First-principles data

BaPt5 (space group P6/mmm), (11-21) slab
functional: DFT (r2SCAN)
workfunction: 4.21 eV